Computed values

HSE06+SOC predicts that Ag2CdSnSe2S2 [Fmm2] has a 600 K conductivity-to-relaxation-time ratio (undoped) of 0.00058 ×10¹⁸ per Ω m s and a 900 K conductivity-to-relaxation-time ratio (undoped) of 0.022 ×10¹⁸ per Ω m s.
r2SCAN+SOC gives orthorhombic dicalcium germanide (remark: The undoped crystal's own electrons and holes change the coefficient by 10 μV/K or more up to 10¹⁸ per cm³ at 600 K and up to 10¹⁹ at 900 K, and the second set's often at heavier doping and lower temperature too. Those values, of which some even have their sign reversed, hang on the gap, and on giving electrons and holes the same relaxation time. r2SCAN usually makes a gap too narrow. HSE06 gives these bands a gap of 0.74 eV) a σ_a/τ (undoped, 300 K) of 1.9e-05 ×10¹⁸ per Ω m s, a σ_a/τ (undoped, 600 K) of 0.016 ×10¹⁸ per Ω m s, a σ_a/τ (undoped, 900 K) of 0.20 ×10¹⁸ per Ω m s, an intrinsic b-axis conductivity per unit relaxation time (σ_b/τ) at T = 300 K of 2.1e-05 ×10¹⁸ per Ω m s, an intrinsic b-axis conductivity per unit relaxation time (σ_b/τ) at T = 600 K of 0.019 ×10¹⁸ per Ω m s and an intrinsic b-axis conductivity per unit relaxation time (σ_b/τ) at T = 900 K of 0.24 ×10¹⁸ per Ω m s.